Within GGA-PBEsol, GeSi7 (space group P-4m2) (+4.5% biaxial strain in the (001) plane) is found to have an energy relative to the unstrained cell of 37.55 meV/atom and a mean in-plane stress, positive in tension of 6.232 GPa.
Within r2SCAN+SOC, Sr4ZrPb3O12 (space group P-1) (+1.6% biaxial strain in the (010) plane) is found to have an energy relative to the unstrained cell of 5.077 meV/atom and a mean in-plane stress, positive in tension of 3.435 GPa.
Ga2TeS (space group P63mc, hexagonal) (+1.6% biaxial strain in the (0001) plane) was studied in LDA, where its energy relative to the unstrained cell equals 3.951 meV/atom and its mean in-plane stress, positive in tension equals 1.599 GPa.
Within PET-MAD-S 1.6 (machine-learned potential), hexagonal TaB2 (-2% uniaxial strain along [11-20]) is found to have an energy relative to the unstrained cell of 5.165 meV/atom and a uniaxial stress, positive in tension of -9.046 GPa.
Sr2CuInO3S (space group P4/nmm) (+1.6% biaxial strain in the (001) plane) was studied in AM05, where its energy relative to the unstrained cell equals 4.114 meV/atom and its mean in-plane stress, positive in tension equals 2.641 GPa.
Within r2SCAN+rVV10, Pb5SnTe6 (space group C2/m, monoclinic) (+0.75% biaxial strain in the (100) plane) is found to have an energy relative to the unstrained cell of 0.760 meV/atom and a mean in-plane stress, positive in tension of 0.475 GPa.
Mg5ZnO6 (space group P4/mmm) (+3% biaxial strain in the (001) plane, other dimensions held) was studied in r²SCAN, where its energy relative to the unstrained cell equals 18.83 meV/atom and its mean in-plane stress, positive in tension equals 10.24 GPa.
Within r²SCAN, CdZnS2 (space group P3m1, trigonal) (+2% biaxial strain in the (0001) plane) is found to have an energy relative to the unstrained cell of 5.653 meV/atom and a mean in-plane stress, positive in tension of 2.104 GPa.
beta-cristobalite SiO2 (space group I-42d, tetragonal) (+1% uniaxial strain along [110]) was studied in optB88-vdW, where its energy relative to the unstrained cell equals 0.177 meV/atom and its uniaxial stress, positive in tension equals 0.365 GPa.
Within r²SCAN, Sc3AlN4 (space group I4/mmm) (-1% biaxial strain in the (001) plane) is found to have an energy relative to the unstrained cell of 3.244 meV/atom and a mean in-plane stress, positive in tension of -4.630 GPa.
Within r²SCAN, In2SnS (space group I-42d, tetragonal) (-1.5% biaxial strain in the (001) plane) is found to have an energy relative to the unstrained cell of 2.289 meV/atom and a mean in-plane stress, positive in tension of -0.819 GPa.
Within r2SCAN-L, HfZrO4 (space group Cmmm, orthorhombic) (+0.5% biaxial strain in the (100) plane) is found to have an energy relative to the unstrained cell of 0.854 meV/atom and a mean in-plane stress, positive in tension of 2.740 GPa.
Within GGA-PBEsol, GaAl2B2N5 (space group Cm, monoclinic) (+5.4% shear strain between [001] and [010]) is found to have an energy relative to the unstrained cell of 14.05 meV/atom and a shear stress of 9.539 GPa.
CoPS (space group Pmn21) (-2% uniaxial strain along [100]) was studied in LDA, where its energy relative to the unstrained cell equals 4.345 meV/atom and its uniaxial stress, positive in tension equals -5.315 GPa.
SrMgZn2F8 (space group Cmmm, orthorhombic) (+2.4% biaxial strain in the (001) plane, other dimensions held) was studied in PET-MAD-S 1.6 (machine-learned potential), where its energy relative to the unstrained cell equals 8.450 meV/atom and its mean in-plane stress, positive in tension equals 4.058 GPa.
Al5P3As2 (space group R3m) (+1.2% biaxial strain in the (0001) plane) was studied in r²SCAN, where its energy relative to the unstrained cell equals 3.597 meV/atom and its mean in-plane stress, positive in tension equals 2.213 GPa.